Task: estimate the Boltzmann equation in PET-MAD, on a structure that the potential relaxed and DFT didn't result for monoclinic Bi₃Cd₂PSn₂ in C2 (temperature: 300) (remark: without scattering by electrons; metallic, and in good metals electrons carry most of the heat; the lattice part leaves out scattering by electrons, so may be too high).
Answer: isotropic average of the lattice thermal conductivity κ_l at 300 K from MLP-based BTE calculations 1.73 W m⁻¹ K⁻¹, phonon thermal conductivity in the direction of highest conductivity at 300 K from Boltzmann transport calculations with an ML potential 1.82 W m⁻¹ K⁻¹, lowest directional lattice thermal conductivity at 300 K from the Boltzmann transport equation with a machine-learning interatomic potential 1.57 W m⁻¹ K⁻¹, κ_ph anisotropy ratio (max/min, 300 K, MLFF + BTE) 1.16, average isotopically pure lattice thermal conductivity at 300 K (BTE, machine-learning potential) 1.74 W m⁻¹ K⁻¹ and phonon thermal conductivity along a at 300 K from the BTE with MLIP force constants 1.79 W m⁻¹ K⁻¹

Task: estimate the Boltzmann equation in PET-MAD, on a structure that the potential relaxed and DFT didn't result for tetragonal ordered MgSn₀.₅Si₀.₅N₂ in I4̄2m (temperature: 300).
Answer: isotropic average of the lattice thermal conductivity κ_l at 300 K from MLP-based BTE calculations 49.82 W m⁻¹ K⁻¹, phonon thermal conductivity in the direction of highest conductivity at 300 K from Boltzmann transport calculations with an ML potential 53.59 W m⁻¹ K⁻¹, lowest directional lattice thermal conductivity at 300 K from the Boltzmann transport equation with a machine-learning interatomic potential 42.29 W m⁻¹ K⁻¹, κ_ph anisotropy ratio (max/min, 300 K, MLFF + BTE) 1.27, average isotopically pure lattice thermal conductivity at 300 K (BTE, machine-learning potential) 55.96 W m⁻¹ K⁻¹ and avg. phonon linewidth/frequency (300 K, BTE, ML potential) 0.34 %